First-principles data

According to DFT (LDA), orthorhombic Pca2_1 HfO₂ with Y and Ge on 12.5% and 6.25% of the cation sites and compensating V_O on 3.12% of the O sites (0 GPa, Hf₂₆Y₄Ge₂O₆₂ quasirandom supercell, single configuration, single domain, 1-axis on the long axis, 3-axis on the polarization vector as defined from cubic fluorite) (remark: not checked against measurements) has a piezoelectric tensor element e31 of -0.73 C/m2, a piezoelectric tensor element e32 of -0.99 C/m2, a piezoelectric tensor element e15 of 0.10 C/m2 and a piezoelectric tensor element e24 of 0.65 C/m2.